Simulation summary

CaMg2AsBi [P3m1] by r2SCAN meta-GGA (remark: without LO-TO splitting) -> highest-frequency Γ mode without LO–TO splitting 267 1/cm